Simulation summary

Within r2SCAN, NbV2C2 (space group R-3m) is found to have a bulk modulus of 243 GPa. SrCuIn5 (space group Amm2) (spin-unpolarized) was studied in r2SCAN, where its calculated band gap equals 0.00 eV.